Calculations on a Si atom (in Br3Si; bonded to 3 Br, and to O of the surface) of reacted SiBr4 (split into Br3Si (on O and Zr) and Br (on Zr)) on ZrO₂(1̄11) (monoclinic, clean surface) (0.75 nm⁻² coverage) with PBEsol ΔSCF on r²SCAN+rVV10 geometries (remark: not checked against measurements; other products may be lower) yield a Si 2p3/2 binding energy shift relative to Si bonded to 4 Br in gas-phase SiBr₄ of -1.16 eV.